Crystal; Symmetry; Theory; Remark; Energy of mixing from Cu2SiO4 and Cu2GeO4 in the I41/amd structure [meV/atom]
Cu4SiGeO8; I-4m2; PBE+D3; doubtful: it includes the strain energy of another functional's geometry; 14.51